Relaxed structures from a DFT study of Zr(MeCp) adsorbed on Al-terminated D023-ZrAl3(110)

They can include metastable forms and reference structures, such as a clean host or a free molecule. Learned potentials proposed many of the starting structures, and made any amorphous part.

A slab (Al66C6H7Zr19), relaxed in rev-vdW-DF2 with the first 48 atoms held:
98
Lattice="12.1265 0 0 -0.2084 12.1247 0 0 0 27.5" pbc="T T F"
Al 6.063 0 6
Al 0.993 1.01 6
Al 8.05 2.021 6
Al 2.979 3.031 6
Al 10.036 4.042 6
Al 4.966 5.052 6
Al -0.104 6.062 6
Al 6.952 7.073 6
Al 1.882 8.083 6
Al 8.938 9.094 6
Al 3.869 10.104 6
Al 10.925 11.114 6
Al 3.529 0.505 7.417
Zr 10.662 1.439 7.417
Zr 5.437 2.602 7.417
Al 0.444 3.537 7.417
Al 7.502 4.546 7.417
Zr 2.508 5.481 7.417
Zr 9.41 6.644 7.417
Al 4.416 7.579 7.417
Al 11.474 8.588 7.417
Zr 6.481 9.523 7.417
Zr 1.256 10.685 7.417
Al 8.389 11.62 7.417
Al 6.063 0 8.834
Al 0.993 1.01 8.834
Al 8.05 2.021 8.834
Al 2.979 3.031 8.834
Al 10.036 4.042 8.834
Al 4.966 5.052 8.834
Al -0.104 6.062 8.834
Al 6.952 7.073 8.834
Al 1.882 8.083 8.834
Al 8.938 9.094 8.834
Al 3.869 10.104 8.834
Al 10.925 11.114 8.834
Zr 3.451 0.581 10.25
Al 10.584 1.516 10.25
Al 5.515 2.525 10.25
Zr 0.522 3.46 10.25
Zr 7.423 4.623 10.25
Al 2.43 5.558 10.25
Al 9.488 6.567 10.25
Zr 4.495 7.502 10.25
Zr 11.396 8.665 10.25
Al 6.403 9.599 10.25
Al 1.334 10.608 10.25
Zr 8.467 11.543 10.25
Al 8.053 2.016 11.588
Al 10.041 4.044 11.579
Al -0.102 6.047 11.639
Al 1.898 8.082 11.64
Al 3.866 10.099 11.579
Al 5.859 12.122 11.588
Al 1.004 1.015 11.719
Al 2.963 3.017 11.725
Al 4.979 5.069 11.725
Al 6.947 7.061 11.719
Al 8.945 9.103 11.723
Al 10.915 11.107 11.724
Zr 2.506 5.484 13.047
Al 11.475 8.587 13.021
Zr 10.66 1.433 13.061
Zr 5.447 2.593 13.053
Zr 9.427 6.644 13.08
Zr 6.488 9.524 13.06
Zr 1.256 10.668 13.081
Al 3.455 0.572 13.432
Al 0.483 3.508 13.399
Al 7.433 4.619 13.432
Al 4.447 7.54 13.399
Al 8.471 11.54 13.41
Al 6.069 0.003 14.239
Al 8.047 2.015 14.239
Al 10.021 4.026 14.225
Al 3.885 10.119 14.225
Al 12.014 6.061 14.358
Al 1.884 8.092 14.359
Al 0.98 1.056 14.548
Al 2.959 3.028 14.536
Al 4.969 5.073 14.536
Al 6.907 7.086 14.548
Al 8.94 9.076 14.65
Al 10.942 11.114 14.653
Zr 11.514 8.549 15.798
H -0.103 6.232 17.873
C 11.803 7.296 17.904
H 1.715 8.24 17.892
C 0.635 8.353 17.913
H 8.599 9.951 17.887
H 9.791 11.271 17.875
H 9.562 7.349 18.012
C 10.509 7.886 17.994
C -0.081 9.584 18.007
H 0.359 10.578 18.047
C 10.651 9.3 18.075
C 9.554 10.291 18.314
H 9.403 10.436 19.397

A slab (Al66C6H7Zr19), relaxed in rev-vdW-DF2 with the first 48 atoms held:
98
Lattice="12.1265 0 0 -0.2084 12.1247 0 0 0 27.5" pbc="T T F"
Al 6.063 0 6
Al 0.993 1.01 6
Al 8.05 2.021 6
Al 2.979 3.031 6
Al 10.036 4.042 6
Al 4.966 5.052 6
Al -0.104 6.062 6
Al 6.952 7.073 6
Al 1.882 8.083 6
Al 8.938 9.094 6
Al 3.869 10.104 6
Al 10.925 11.114 6
Al 3.529 0.505 7.417
Zr 10.662 1.439 7.417
Zr 5.437 2.602 7.417
Al 0.444 3.537 7.417
Al 7.502 4.546 7.417
Zr 2.508 5.481 7.417
Zr 9.41 6.644 7.417
Al 4.416 7.579 7.417
Al 11.474 8.588 7.417
Zr 6.481 9.523 7.417
Zr 1.256 10.685 7.417
Al 8.389 11.62 7.417
Al 6.063 0 8.834
Al 0.993 1.01 8.834
Al 8.05 2.021 8.834
Al 2.979 3.031 8.834
Al 10.036 4.042 8.834
Al 4.966 5.052 8.834
Al -0.104 6.062 8.834
Al 6.952 7.073 8.834
Al 1.882 8.083 8.834
Al 8.938 9.094 8.834
Al 3.869 10.104 8.834
Al 10.925 11.114 8.834
Zr 3.451 0.581 10.25
Al 10.584 1.516 10.25
Al 5.515 2.525 10.25
Zr 0.522 3.46 10.25
Zr 7.423 4.623 10.25
Al 2.43 5.558 10.25
Al 9.488 6.567 10.25
Zr 4.495 7.502 10.25
Zr 11.396 8.665 10.25
Al 6.403 9.599 10.25
Al 1.334 10.608 10.25
Zr 8.467 11.543 10.25
Al 8.047 2.025 11.588
Al 10.032 4.044 11.588
Al -0.1 6.068 11.578
Al 1.867 8.085 11.641
Al 3.867 10.12 11.638
Al 5.85 12.122 11.577
Al 1.01 1.024 11.725
Al 2.969 3.028 11.719
Al 4.977 5.059 11.726
Al 6.946 7.063 11.723
Al 8.944 9.104 11.718
Al 10.911 11.098 11.725
Al 4.417 7.58 13.021
Zr 1.259 10.683 13.046
Zr 10.653 1.449 13.053
Zr 5.439 2.609 13.06
Zr 2.511 5.499 13.084
Zr 9.403 6.642 13.06
Zr 6.466 9.523 13.079
Al 3.489 0.535 13.4
Al 0.519 3.47 13.433
Al 7.419 4.626 13.41
Al 11.445 8.626 13.396
Al 8.459 11.547 13.434
Al 6.077 0.017 14.221
Al 8.052 2.026 14.239
Al 10.03 4.038 14.238
Al 12.006 6.047 14.224
Al 1.879 8.076 14.361
Al 3.878 10.105 14.355
Al 1.013 1.013 14.536
Al 2.994 2.986 14.548
Al 8.987 9.079 14.545
Al 10.924 11.093 14.536
Al 4.951 5.051 14.664
Al 6.953 7.089 14.653
Zr 4.385 7.627 15.797
H 7.135 9.549 17.486
H 5.801 10.723 17.515
C 3.789 8.825 17.914
H 3.244 9.766 17.875
C 4.274 6.576 18.026
H 2.147 7.296 17.977
C 5.503 7.304 18.014
C 3.211 7.523 17.964
C 5.205 8.695 17.954
C 6.198 9.817 17.996
H 4.17 5.498 18.11
H 6.5 6.875 18.081
H 6.445 10.069 19.041

A slab (Al66C6H7Zr19), relaxed in rev-vdW-DF2 with the first 48 atoms held:
98
Lattice="12.1265 0 0 -0.2084 12.1247 0 0 0 27.5" pbc="T T F"
Al 6.063 0 6
Al 0.993 1.01 6
Al 8.05 2.021 6
Al 2.979 3.031 6
Al 10.036 4.042 6
Al 4.966 5.052 6
Al -0.104 6.062 6
Al 6.952 7.073 6
Al 1.882 8.083 6
Al 8.938 9.094 6
Al 3.869 10.104 6
Al 10.925 11.114 6
Al 3.529 0.505 7.417
Zr 10.662 1.439 7.417
Zr 5.437 2.602 7.417
Al 0.444 3.537 7.417
Al 7.502 4.546 7.417
Zr 2.508 5.481 7.417
Zr 9.41 6.644 7.417
Al 4.416 7.579 7.417
Al 11.474 8.588 7.417
Zr 6.481 9.523 7.417
Zr 1.256 10.685 7.417
Al 8.389 11.62 7.417
Al 6.063 0 8.834
Al 0.993 1.01 8.834
Al 8.05 2.021 8.834
Al 2.979 3.031 8.834
Al 10.036 4.042 8.834
Al 4.966 5.052 8.834
Al -0.104 6.062 8.834
Al 6.952 7.073 8.834
Al 1.882 8.083 8.834
Al 8.938 9.094 8.834
Al 3.869 10.104 8.834
Al 10.925 11.114 8.834
Zr 3.451 0.581 10.25
Al 10.584 1.516 10.25
Al 5.515 2.525 10.25
Zr 0.522 3.46 10.25
Zr 7.423 4.623 10.25
Al 2.43 5.558 10.25
Al 9.488 6.567 10.25
Zr 4.495 7.502 10.25
Zr 11.396 8.665 10.25
Al 6.403 9.599 10.25
Al 1.334 10.608 10.25
Zr 8.467 11.543 10.25
Al 6.048 0.001 11.638
Al 8.048 2.036 11.636
Al 10.03 4.039 11.579
Al 12.019 6.067 11.588
Al 1.878 8.086 11.588
Al 3.871 10.109 11.578
Al 0.997 1.021 11.719
Al 2.966 3.015 11.725
Al 4.982 5.066 11.726
Al 6.941 7.068 11.719
Al 8.949 9.101 11.726
Al 10.918 11.104 11.725
Zr 5.439 2.6 13.045
Al 8.391 11.619 13.022
Zr 10.646 1.439 13.081
Zr 2.498 5.491 13.052
Zr 9.41 6.651 13.061
Zr 6.481 9.539 13.081
Zr 1.248 10.684 13.061
Al 3.497 0.544 13.399
Al 0.513 3.464 13.433
Al 7.461 4.576 13.401
Al 4.49 7.511 13.433
Al 11.389 8.67 13.413
Al 10.05 4.058 14.224
Al -0.102 6.069 14.237
Al 1.875 8.081 14.237
Al 3.851 10.089 14.223
Al 8.06 2.022 14.348
Al 5.851 12.116 14.354
Al 1.038 0.998 14.549
Al 2.978 3.011 14.537
Al 4.985 5.054 14.537
Al 6.965 7.027 14.549
Al 8.919 9.096 14.664
Al 10.92 11.132 14.663
Zr 8.339 11.667 15.799
H 5.808 1.602 17.46
H 7.2 2.705 17.532
C 7.685 0.636 17.925
H 9.705 1.593 17.95
H 6.082 11.012 17.932
C 7.104 11.385 17.942
C 9.107 0.683 17.965
C 6.753 1.808 17.984
C 8.287 10.59 18.017
C 9.403 11.478 18.031
H 8.327 9.507 18.096
H 10.449 11.193 18.113
H 6.511 2.047 19.034

A slab (Al66C6H7Zr19), relaxed in rev-vdW-DF2 with the first 48 atoms held:
98
Lattice="12.1265 0 0 -0.2084 12.1247 0 0 0 27.5" pbc="T T F"
Al 6.063 0 6
Al 0.993 1.01 6
Al 8.05 2.021 6
Al 2.979 3.031 6
Al 10.036 4.042 6
Al 4.966 5.052 6
Al -0.104 6.062 6
Al 6.952 7.073 6
Al 1.882 8.083 6
Al 8.938 9.094 6
Al 3.869 10.104 6
Al 10.925 11.114 6
Al 3.529 0.505 7.417
Zr 10.662 1.439 7.417
Zr 5.437 2.602 7.417
Al 0.444 3.537 7.417
Al 7.502 4.546 7.417
Zr 2.508 5.481 7.417
Zr 9.41 6.644 7.417
Al 4.416 7.579 7.417
Al 11.474 8.588 7.417
Zr 6.481 9.523 7.417
Zr 1.256 10.685 7.417
Al 8.389 11.62 7.417
Al 6.063 0 8.834
Al 0.993 1.01 8.834
Al 8.05 2.021 8.834
Al 2.979 3.031 8.834
Al 10.036 4.042 8.834
Al 4.966 5.052 8.834
Al -0.104 6.062 8.834
Al 6.952 7.073 8.834
Al 1.882 8.083 8.834
Al 8.938 9.094 8.834
Al 3.869 10.104 8.834
Al 10.925 11.114 8.834
Zr 3.451 0.581 10.25
Al 10.584 1.516 10.25
Al 5.515 2.525 10.25
Zr 0.522 3.46 10.25
Zr 7.423 4.623 10.25
Al 2.43 5.558 10.25
Al 9.488 6.567 10.25
Zr 4.495 7.502 10.25
Zr 11.396 8.665 10.25
Al 6.403 9.599 10.25
Al 1.334 10.608 10.25
Zr 8.467 11.543 10.25
Al 8.053 2.017 11.588
Al 10.041 4.045 11.579
Al -0.102 6.047 11.639
Al 1.898 8.082 11.639
Al 3.866 10.099 11.578
Al 5.86 12.122 11.588
Al 1.004 1.015 11.718
Al 2.963 3.017 11.725
Al 4.979 5.069 11.725
Al 6.948 7.062 11.719
Al 8.945 9.104 11.725
Al 10.915 11.108 11.724
Zr 2.506 5.483 13.047
Al 11.475 8.589 13.021
Zr 10.66 1.432 13.06
Zr 5.446 2.593 13.053
Zr 9.428 6.645 13.083
Zr 6.488 9.524 13.06
Zr 1.256 10.669 13.08
Al 3.454 0.572 13.434
Al 0.482 3.508 13.397
Al 7.433 4.619 13.433
Al 4.447 7.539 13.399
Al 8.471 11.538 13.41
Al 6.069 0.002 14.238
Al 8.046 2.014 14.238
Al 10.021 4.025 14.224
Al 3.885 10.117 14.222
Al 12.015 6.059 14.358
Al 1.885 8.092 14.356
Al 0.978 1.057 14.545
Al 2.958 3.029 14.537
Al 4.968 5.072 14.536
Al 6.906 7.086 14.548
Al 8.937 9.077 14.662
Al 10.94 11.112 14.656
Zr 11.524 8.548 15.797
H 2.003 10.616 17.392
H 1.722 7.802 17.838
H 0.594 11.613 17.819
H 11.664 6.203 17.892
C 11.661 7.29 17.91
C 0.687 8.135 17.883
C 10.514 8.127 18.02
C 0.256 9.49 17.988
H 9.48 7.795 18.078
C 10.963 9.478 18.067
C 1.143 10.695 18.074
H 10.332 10.359 18.162
H 1.536 10.809 19.097

A slab (Al66C6H7Zr19), relaxed in rev-vdW-DF2 with the first 48 atoms held:
98
Lattice="12.1265 0 0 -0.2084 12.1247 0 0 0 27.5" pbc="T T F"
Al 6.063 0 6
Al 0.993 1.01 6
Al 8.05 2.021 6
Al 2.979 3.031 6
Al 10.036 4.042 6
Al 4.966 5.052 6
Al -0.104 6.062 6
Al 6.952 7.073 6
Al 1.882 8.083 6
Al 8.938 9.094 6
Al 3.869 10.104 6
Al 10.925 11.114 6
Al 3.529 0.505 7.417
Zr 10.662 1.439 7.417
Zr 5.437 2.602 7.417
Al 0.444 3.537 7.417
Al 7.502 4.546 7.417
Zr 2.508 5.481 7.417
Zr 9.41 6.644 7.417
Al 4.416 7.579 7.417
Al 11.474 8.588 7.417
Zr 6.481 9.523 7.417
Zr 1.256 10.685 7.417
Al 8.389 11.62 7.417
Al 6.063 0 8.834
Al 0.993 1.01 8.834
Al 8.05 2.021 8.834
Al 2.979 3.031 8.834
Al 10.036 4.042 8.834
Al 4.966 5.052 8.834
Al -0.104 6.062 8.834
Al 6.952 7.073 8.834
Al 1.882 8.083 8.834
Al 8.938 9.094 8.834
Al 3.869 10.104 8.834
Al 10.925 11.114 8.834
Zr 3.451 0.581 10.25
Al 10.584 1.516 10.25
Al 5.515 2.525 10.25
Zr 0.522 3.46 10.25
Zr 7.423 4.623 10.25
Al 2.43 5.558 10.25
Al 9.488 6.567 10.25
Zr 4.495 7.502 10.25
Zr 11.396 8.665 10.25
Al 6.403 9.599 10.25
Al 1.334 10.608 10.25
Zr 8.467 11.543 10.25
Al 6.059 0.003 11.588
Al 8.052 2.026 11.579
Al 10.021 4.043 11.637
Al 12.021 6.077 11.638
Al 1.877 8.08 11.579
Al 3.865 10.108 11.588
Al 1.003 1.017 11.725
Al 2.972 3.021 11.725
Al 4.97 5.063 11.719
Al 6.938 7.056 11.725
Al 8.955 9.107 11.725
Al 10.914 11.11 11.719
Al 0.445 3.536 13.022
Zr 9.412 6.641 13.045
Zr 10.662 1.455 13.081
Zr 5.429 2.601 13.061
Zr 2.492 5.48 13.081
Zr 6.471 9.532 13.052
Zr 1.257 10.692 13.061
Al 3.444 0.587 13.413
Al 7.47 4.585 13.4
Al 4.485 7.506 13.433
Al 11.434 8.617 13.4
Al 8.463 11.552 13.433
Al 8.032 2.005 14.223
Al 1.896 8.099 14.223
Al 3.87 10.11 14.237
Al 5.848 12.122 14.237
Al 10.033 4.031 14.352
Al -0.094 6.063 14.352
Al 5.01 5.039 14.549
Al 6.95 7.053 14.537
Al 8.958 9.095 14.537
Al 10.938 11.068 14.549
Al 0.975 1.011 14.663
Al 2.974 3.049 14.663
Zr 0.394 3.581 15.8
H 9.516 5.217 17.523
H 10.738 6.506 17.5
C 11.527 4.541 17.935
C 0.802 4.787 17.948
H 1.266 5.772 17.93
C 0.506 2.506 18.023
H 10.392 2.615 17.959
C 11.352 3.128 17.965
C 1.49 3.54 18.012
C 10.441 5.572 17.999
H 0.698 1.439 18.104
H 2.565 3.403 18.087
H 10.208 5.811 19.05
